DFT results

LC-ωPBE-D3(BJ)/SMD//B3LYP-D4 gives the aqueous cleavage of the Si-O bond of SiF3-OZr(OH)3 (a cluster model of a silicate of Zr) by HF2⁻ (3 further explicit waters, etchant at 1 mol/L, associative path) (remark: this method missed its lab check; includes the metal's uptake of water; the metal may hold too few waters; forms with a further bridge, which can be much lower, were left out) a ΔG(INT3, adduct) vs. separated reactants at 25 °C of -78.5 kJ/mol, a ΔG(TS4) vs. separated reactants (Si–O cleavage, 25 °C) of -19.6 kJ/mol and a relative Gibbs energy of the post-reaction complex (25 °C, separated reactants as zero) of -39.2 kJ/mol.
PBE0-D3(BJ)/SMD//B3LYP-D4 gives H3PO4-assisted aqueous hydrolysis of the B-N bond in the boron nitride cluster model B(NH2)2-NHB(NH2)2 (3 further explicit waters, etchant at 1 mol/L, associative path) (remark: this method missed its lab check) a ΔG(INT3, adduct) vs. separated reactants at 25 °C of -65.3 kJ/mol, a ΔG(TS4) vs. separated reactants (3 H transfers, 25 °C) of -1.2 kJ/mol, a ΔG of adduct intermediate IM4 with respect to the separate reactants at 25 °C of -48.8 kJ/mol, a relative Gibbs energy of transition state 5 (B–N scission, 25 °C, separated reactants = 0) of -5.4 kJ/mol and a relative Gibbs energy of the post-reaction complex (25 °C, separated reactants as zero) of -87.6 kJ/mol.